Calculated properties

cubic yttrium indium bismuth oxide (Y$_{6}$InBiO$_{2}$) in Fm$\bar{3}$m / PBEsol / density of states within about 0.2 eV of the Fermi level 0.889 states/eV per atom
B19 MoIr in Pmma / r2SCAN / density of states within about 0.2 eV of the Fermi level 0.665 states/eV per atom / mean Fermi velocity 5.852 10⁵ m/s / Drude plasma energy (mean over directions) 7.020 eV / resistivity times mean free path, ρλ (mean over directions) 6.787 10⁻¹⁶ Ω m²